Relaxed structures from a DFT study of Ge on As's site at the B core of the 30° Shockley partial in BAs (F-43m)

They can include metastable forms and reference structures, such as a clean host or a free molecule. Learned potentials proposed many of the starting structures, and made any amorphous part.

The defect in the dipole's cell (As287B288Ge, charge +1), relaxed in r2SCAN:
576
Lattice="18.0959 -16.6167 0.8433 17.1672 16.6167 -0.6945 0 0 13.5337" pbc="T T T"
As 10.552 7.944 -0.265
B 12.527 8.631 -0.17
B 24.258 8.636 -0.208
As 12.542 10.715 -0.154
B 14.581 3.105 -0.051
As 14.528 5.176 -0.11
As 20.401 5.178 -0.084
B 16.483 5.865 -0.087
B 22.338 5.878 -0.13
As 16.463 7.937 -0.104
As 22.317 7.939 -0.143
B 18.418 8.625 -0.099
As 18.422 10.696 -0.08
B 14.517 11.397 -0.09
B 20.374 11.384 -0.097
As 18.517 2.413 -0.008
B 20.452 3.11 -0.032
As 14.563 13.474 -0.029
As 20.398 13.454 -0.045
B 16.538 14.168 0.001
As 16.675 -0.351 0.1
B 12.802 0.332 0.082
B 18.611 0.343 0.088
B 22.682 -2.406 0.248
As 10.907 -0.386 0.154
B 10.941 -2.47 0.256
As 24.713 -5.861 0.386
B 9.051 -5.299 0.4
As 9.052 -3.28 0.396
As 26.686 -3.039 0.434
As 7.09 -5.936 0.5
B 26.688 -5.146 0.47
B 5.172 -2.473 0.606
B 28.706 -2.409 0.723
As 5.222 -0.372 0.738
B 3.337 0.352 0.822
As 28.917 -0.326 0.938
As 34.756 -0.355 0.969
B 32.832 0.358 1.003
As 3.543 2.434 1.002
B 5.55 3.109 1.08
B 29.139 3.216 1.248
As 5.593 5.187 1.156
As 29.15 5.259 1.301
B 7.58 5.85 1.322
B 27.203 0.575 1.4
As 27.214 2.563 1.397
B 25.257 5.902 1.447
B 9.565 8.652 1.394
As 9.649 2.363 1.5
As 11.565 5.167 1.498
As 13.515 7.942 1.539
As 25.244 7.957 1.457
B 11.61 3.089 1.567
B 23.372 3.127 1.595
As 17.471 5.174 1.615
As 23.326 5.193 1.55
B 13.529 5.864 1.56
B 19.418 5.865 1.605
As 19.395 7.933 1.589
B 15.48 8.629 1.582
B 21.341 8.623 1.559
As 15.49 10.705 1.602
As 21.339 10.685 1.575
B 17.453 11.393 1.621
As 8.092 -0.563 1.745
As 15.579 2.412 1.667
As 21.448 2.419 1.662
B 17.524 3.104 1.668
As 17.492 13.467 1.68
B 19.451 14.162 1.673
As 15.786 -14.168 1.839
B 17.747 -13.472 1.836
As 13.753 -0.361 1.808
As 19.629 -0.349 1.783
B 9.904 0.312 1.811
B 15.684 0.342 1.778
B 21.576 0.35 1.761
As 17.796 -11.4 1.9
B 13.923 -10.684 1.945
B 19.76 -10.713 1.921
As 19.779 -8.637 1.949
B 15.871 -7.938 1.943
As 15.856 -5.871 1.934
B 17.804 -5.18 1.926
As 17.763 -3.11 1.88
B 13.842 -2.431 1.889
B 19.711 -2.419 1.883
Ge 25.498 -0.34 1.856
As 13.925 -8.625 1.97
B 21.744 -7.953 1.995
As 21.741 -5.875 1.98
B 11.947 -5.208 1.989
B 23.703 -5.182 2.045
As 11.916 -3.141 1.95
As 23.694 -3.104 1.985
As 25.693 -8.668 2.143
B 10.024 -7.976 2.075
As 10.016 -5.927 2.084
B 8.068 -2.568 2.077
B 25.658 -2.397 2.063
As 27.671 -5.865 2.213
B 6.116 -5.253 2.213
As 6.127 -3.201 2.248
B 29.654 -5.199 2.368
As 29.689 -3.118 2.428
B 6.343 0.316 2.407
B 31.683 -2.439 2.511
As 2.376 -0.361 2.496
B 0.456 0.351 2.539
As 31.822 -0.346 2.669
B 29.903 0.401 2.709
As 6.554 2.384 2.766
As 30.054 2.479 2.903
B 28.175 5.922 3.025
B 8.577 3.025 3.094
B 26.218 3.211 3.122
As 8.578 5.134 3.059
As 26.227 5.253 3.13
As 10.552 7.945 3.12
B 10.554 5.848 3.153
As 22.32 7.938 3.237
B 12.525 8.635 3.214
B 24.265 8.629 3.171
As 12.537 10.721 3.232
As 12.622 2.4 3.308
As 24.33 2.451 3.305
B 14.576 3.101 3.333
B 20.457 3.108 3.346
As 14.525 5.174 3.272
As 20.404 5.177 3.296
B 16.482 5.864 3.295
B 22.344 5.876 3.251
As 16.463 7.937 3.277
B 18.419 8.626 3.283
As 18.425 10.698 3.301
B 14.512 11.401 3.294
B 20.379 11.386 3.283
As 20.413 13.458 3.334
As 18.521 2.413 3.371
As 14.552 13.478 3.358
B 16.527 14.168 3.384
As 18.698 -14.176 3.516
B 20.675 -13.478 3.544
As 16.689 -0.351 3.474
As 22.536 -0.338 3.498
B 12.744 0.332 3.484
B 18.625 0.342 3.457
B 24.44 0.399 3.457
B 14.838 -13.461 3.559
As 14.876 -11.39 3.619
As 20.73 -11.406 3.614
B 16.829 -10.705 3.603
As 16.843 -8.633 3.63
B 18.798 -7.945 3.637
As 18.788 -5.873 3.627
B 14.872 -5.188 3.626
As 14.832 -3.12 3.582
As 20.708 -3.111 3.6
B 10.927 -2.458 3.643
B 16.769 -2.422 3.558
B 22.663 -2.414 3.628
As 10.811 -0.393 3.557
B 22.708 -10.728 3.679
As 11.004 -8.648 3.74
As 22.731 -8.646 3.703
B 12.946 -7.948 3.676
As 12.933 -5.886 3.669
B 20.745 -5.185 3.652
B 24.705 -7.963 3.802
As 24.709 -5.87 3.773
B 9.027 -5.236 3.789
As 9.014 -3.169 3.788
As 26.682 -3.07 3.82
As 7.088 -5.931 3.881
B 26.686 -5.164 3.873
B 5.202 -2.478 3.985
B 28.695 -2.421 4.116
As 5.337 -0.392 4.095
B 3.408 0.342 4.174
As 34.721 -0.354 4.357
As 28.891 -0.34 4.363
B 32.785 0.359 4.401
As 3.556 2.427 4.376
B 5.556 3.103 4.452
As 5.597 5.184 4.535
B 29.128 3.202 4.645
B 27.161 0.564 4.742
As 29.141 5.25 4.694
B 7.582 5.847 4.704
As 27.198 2.556 4.806
As 25.241 7.959 4.846
B 9.566 8.649 4.782
As 9.623 2.353 4.89
As 11.559 5.161 4.882
As 23.316 5.201 4.942
B 13.527 5.86 4.943
B 25.252 5.905 4.851
As 13.515 7.939 4.921
B 21.34 8.621 4.94
As 15.582 2.411 5.046
B 11.598 3.079 4.952
B 17.525 3.104 5.047
B 23.354 3.141 4.993
As 17.472 5.174 4.995
B 19.418 5.865 4.985
As 19.394 7.932 4.97
B 15.48 8.627 4.963
As 15.492 10.703 4.982
As 21.336 10.682 4.958
B 17.456 11.392 5.001
B 19.456 14.162 5.047
B 15.694 0.341 5.145
As 21.433 2.421 5.05
As 17.496 13.466 5.055
As 15.773 -14.169 5.231
B 17.739 -13.473 5.223
As 13.769 -0.361 5.17
As 19.598 -0.35 5.174
As 25.435 -0.326 5.207
B 9.799 0.3 5.248
B 21.525 0.347 5.157
As 17.792 -11.4 5.286
B 13.917 -10.692 5.332
B 19.756 -10.712 5.306
As 19.777 -8.637 5.334
B 15.867 -7.942 5.327
As 15.852 -5.874 5.319
B 17.799 -5.184 5.31
As 11.919 -3.143 5.326
As 17.755 -3.114 5.265
B 13.845 -2.432 5.266
B 19.7 -2.422 5.267
As 13.921 -8.63 5.356
B 10.023 -7.979 5.446
B 21.743 -7.953 5.379
As 10.018 -5.93 5.446
As 21.738 -5.874 5.365
B 11.949 -5.209 5.367
B 23.705 -5.182 5.43
As 23.672 -3.102 5.369
B 25.643 -2.391 5.436
As 25.694 -8.671 5.527
B 8.042 -2.562 5.544
As 27.672 -5.871 5.605
B 6.111 -5.258 5.598
As 6.114 -3.21 5.646
B 29.651 -5.194 5.758
As 29.681 -3.107 5.832
As 2.402 -0.361 5.849
B 6.231 0.334 5.846
B 31.676 -2.436 5.901
As 8.034 -0.558 5.909
B 0.479 0.352 5.895
As 31.781 -0.342 6.08
B 29.829 0.401 6.179
As 6.528 2.395 6.16
As 30.031 2.475 6.313
As 8.574 5.135 6.445
B 28.168 5.921 6.418
B 8.568 3.03 6.482
As 26.227 5.233 6.527
B 10.554 5.845 6.538
As 10.554 7.941 6.504
B 26.23 3.169 6.562
B 22.334 5.882 6.637
As 22.315 7.942 6.621
B 12.528 8.631 6.596
B 24.257 8.637 6.551
As 12.544 10.715 6.612
As 12.632 2.401 6.687
As 24.325 2.45 6.685
B 14.582 3.104 6.714
B 20.445 3.111 6.732
As 14.529 5.175 6.655
As 20.397 5.179 6.68
B 16.484 5.865 6.677
As 16.464 7.937 6.66
B 18.418 8.625 6.666
As 18.422 10.696 6.684
B 14.519 11.397 6.673
B 20.374 11.384 6.666
As 14.566 13.472 6.735
As 20.398 13.454 6.718
B 12.803 0.332 6.847
B 18.599 0.342 6.846
As 18.511 2.413 6.756
B 16.54 14.167 6.761
As 18.706 -14.176 6.892
B 14.825 -13.465 6.95
B 20.682 -13.48 6.92
B 16.761 -2.423 6.943
As 10.908 -0.386 6.92
As 16.668 -0.352 6.861
As 22.518 -0.342 6.87
B 24.438 0.385 6.85
As 14.871 -11.394 7.007
As 20.734 -11.407 6.993
B 16.825 -10.707 6.988
As 16.841 -8.635 7.014
B 18.796 -7.947 7.021
As 18.785 -5.875 7.011
B 14.867 -5.188 7.011
B 20.741 -5.187 7.036
As 14.825 -3.119 6.967
As 20.697 -3.114 6.984
B 10.941 -2.47 7.022
B 22.649 -2.415 7.015
B 22.711 -10.731 7.06
As 10.997 -8.641 7.126
As 22.732 -8.646 7.086
B 12.941 -7.948 7.061
As 12.927 -5.885 7.054
B 24.706 -7.961 7.185
As 24.708 -5.865 7.158
B 9.051 -5.3 7.165
As 9.053 -3.28 7.161
As 26.683 -3.04 7.216
As 7.089 -5.935 7.26
B 26.682 -5.149 7.252
B 5.172 -2.473 7.369
B 28.701 -2.38 7.529
As 5.222 -0.372 7.5
B 3.338 0.352 7.582
As 34.764 -0.355 7.717
B 32.845 0.359 7.76
As 3.544 2.434 7.767
B 5.55 3.109 7.846
As 28.84 -0.295 7.903
As 5.594 5.187 7.923
B 29.108 3.196 8.055
As 29.138 5.244 8.085
B 7.58 5.849 8.089
B 25.239 5.933 8.223
As 25.234 7.976 8.221
B 9.567 8.651 8.161
As 9.65 2.363 8.267
As 27.176 2.536 8.263
B 11.611 3.087 8.334
As 11.566 5.165 8.264
As 23.313 5.205 8.319
B 13.531 5.862 8.326
As 13.518 7.94 8.304
B 15.482 8.628 8.347
B 21.34 8.626 8.325
As 21.338 10.687 8.34
As 15.579 2.412 8.434
As 21.426 2.423 8.431
B 17.523 3.105 8.435
B 23.346 3.14 8.375
As 17.47 5.175 8.381
B 19.416 5.867 8.371
As 19.394 7.934 8.355
As 15.494 10.703 8.367
B 17.456 11.392 8.386
As 17.496 13.466 8.442
B 19.454 14.162 8.436
As 8.092 -0.563 8.511
B 15.685 0.342 8.545
B 21.513 0.351 8.535
As 15.791 -14.17 8.607
B 17.749 -13.472 8.601
As 17.753 -3.114 8.648
As 13.753 -0.361 8.575
As 19.591 -0.35 8.551
As 25.382 -0.299 8.571
B 9.905 0.312 8.577
As 17.797 -11.4 8.667
B 13.914 -10.691 8.718
B 19.76 -10.712 8.687
As 13.92 -8.63 8.74
As 19.779 -8.638 8.716
B 15.867 -7.941 8.71
As 15.852 -5.874 8.702
As 21.737 -5.875 8.748
B 17.798 -5.184 8.694
As 11.916 -3.14 8.717
B 13.842 -2.431 8.656
B 19.697 -2.422 8.651
B 10.021 -7.972 8.843
B 21.743 -7.953 8.762
B 11.947 -5.206 8.756
B 23.7 -5.18 8.814
As 23.663 -3.1 8.752
B 8.067 -2.568 8.843
B 25.616 -2.366 8.813
As 25.695 -8.668 8.911
As 10.015 -5.924 8.85
B 27.158 0.578 8.937
As 27.678 -5.866 8.982
B 6.115 -5.252 8.976
As 6.126 -3.2 9.012
B 29.663 -5.2 9.135
As 29.706 -3.118 9.201
B 6.34 0.316 9.173
B 31.708 -2.442 9.277
As 2.383 -0.361 9.255
B 0.468 0.352 9.297
As 31.906 -0.355 9.437
B 30.032 0.356 9.502
As 6.553 2.383 9.532
As 30.084 2.46 9.676
As 8.578 5.133 9.826
B 28.166 5.934 9.797
B 8.577 3.024 9.861
B 26.203 3.3 9.908
As 26.205 5.304 9.9
B 10.556 5.846 9.92
As 10.555 7.942 9.886
B 24.259 8.642 9.939
As 14.526 5.174 10.04
B 22.337 5.884 10.02
As 16.464 7.937 10.045
As 22.317 7.945 10.005
B 12.529 8.63 9.98
As 12.545 10.714 9.996
As 12.623 2.4 10.076
As 18.517 2.414 10.142
As 24.324 2.464 10.061
B 14.577 3.101 10.101
B 20.45 3.112 10.119
As 20.4 5.18 10.065
B 16.483 5.864 10.063
B 18.419 8.626 10.051
As 18.425 10.698 10.069
B 14.52 11.395 10.06
B 20.379 11.387 10.051
As 14.568 13.47 10.122
As 20.412 13.459 10.101
As 16.686 -0.35 10.248
B 18.618 0.344 10.235
B 24.36 0.371 10.196
B 16.54 14.167 10.151
As 18.704 -14.175 10.28
B 14.851 -13.457 10.326
B 20.678 -13.477 10.309
B 16.767 -2.421 10.328
As 10.811 -0.393 10.325
As 22.478 -0.337 10.255
B 12.745 0.332 10.253
As 14.883 -11.389 10.387
As 20.733 -11.404 10.38
B 16.832 -10.702 10.37
B 22.71 -10.725 10.445
As 16.844 -8.632 10.397
B 12.946 -7.943 10.443
B 18.798 -7.945 10.404
As 12.933 -5.883 10.436
As 18.786 -5.873 10.395
B 14.872 -5.186 10.394
B 20.741 -5.186 10.42
As 14.831 -3.118 10.351
As 20.697 -3.114 10.369
B 10.927 -2.457 10.41
B 22.644 -2.409 10.398
As 11.004 -8.64 10.508
As 22.733 -8.642 10.47
As 24.714 -5.86 10.537
B 24.708 -7.957 10.568
As 7.085 -5.923 10.648
B 9.026 -5.232 10.555
B 26.69 -5.145 10.625
As 9.014 -3.166 10.555
As 26.703 -3.037 10.579
B 5.202 -2.479 10.752
B 27.232 0.57 10.772
B 28.738 -2.396 10.883
As 5.336 -0.392 10.863
B 3.406 0.342 10.943
As 34.763 -0.356 11.123
As 29.003 -0.318 11.132
As 3.556 2.428 11.144
B 32.855 0.356 11.159
B 5.556 3.103 11.219
As 5.598 5.184 11.301
B 29.139 3.207 11.392
As 27.22 2.529 11.472
As 29.15 5.251 11.451
B 7.582 5.848 11.469
B 9.567 8.651 11.542
As 11.559 5.161 11.65
B 25.242 5.939 11.613
As 25.236 7.979 11.616
As 9.623 2.353 11.657
B 11.597 3.079 11.72
As 23.317 5.208 11.704
B 13.527 5.859 11.711
As 13.515 7.938 11.689
As 19.394 7.933 11.74
B 15.481 8.626 11.732
B 21.339 8.622 11.71
As 21.335 10.683 11.728
As 25.536 -0.273 11.798
As 15.583 2.412 11.816
As 21.438 2.423 11.821
B 17.525 3.105 11.819
B 23.357 3.145 11.751
As 17.472 5.175 11.765
B 19.417 5.866 11.756
As 15.494 10.702 11.752
B 17.457 11.392 11.771
As 17.498 13.466 11.827
B 19.458 14.162 11.819
As 13.77 -0.359 11.941
B 15.695 0.342 11.918
B 21.537 0.352 11.939
As 15.796 -14.168 11.992
B 17.751 -13.468 11.989
As 17.758 -3.111 12.034
B 13.846 -2.43 12.034
B 19.704 -2.419 12.04
As 19.606 -0.348 11.955
B 9.798 0.3 12.015
As 17.799 -11.397 12.051
B 13.922 -10.685 12.095
B 19.761 -10.708 12.072
As 13.925 -8.625 12.121
As 19.781 -8.633 12.1
B 15.87 -7.937 12.094
B 21.747 -7.947 12.145
As 15.855 -5.871 12.086
As 21.745 -5.867 12.13
B 11.949 -5.206 12.134
B 17.801 -5.181 12.078
As 11.92 -3.14 12.093
As 23.689 -3.083 12.126
B 10.023 -7.97 12.213
As 10.018 -5.924 12.213
B 23.711 -5.169 12.193
B 25.653 -2.345 12.17
As 25.695 -8.668 12.292
B 8.041 -2.562 12.313
As 27.677 -5.867 12.361
B 6.111 -5.258 12.369
As 6.113 -3.209 12.416
B 29.66 -5.202 12.518
As 29.701 -3.122 12.58
As 2.406 -0.361 12.626
B 6.229 0.334 12.615
B 31.697 -2.439 12.662
As 8.033 -0.558 12.677
B 0.485 0.351 12.674
As 31.855 -0.346 12.823
B 29.95 0.391 12.856
As 6.527 2.395 12.927
As 30.059 2.475 13.045
B 8.567 3.031 13.249
B 26.257 3.182 13.229
As 8.573 5.136 13.212
B 28.178 5.931 13.169
As 26.241 5.24 13.257
B 10.553 5.847 13.304
As 24.36 2.453 13.427
B 24.583 0.414 13.533
As 12.631 2.401 13.455
As 22.615 -0.332 13.626
As 18.709 -14.175 13.662
B 14.841 -13.458 13.707
B 20.684 -13.48 13.689
As 14.828 -3.117 13.735
B 16.765 -2.421 13.712
As 14.88 -11.388 13.767
As 20.735 -11.406 13.761
B 16.832 -10.702 13.753
B 22.712 -10.729 13.827
As 16.846 -8.63 13.78
B 12.945 -7.943 13.825
B 18.801 -7.942 13.787
As 12.929 -5.882 13.82
As 18.793 -5.868 13.778
B 14.87 -5.185 13.778
B 20.751 -5.179 13.803
As 20.719 -3.102 13.751
As 11.002 -8.634 13.888
As 22.734 -8.644 13.852
B 24.707 -7.958 13.95
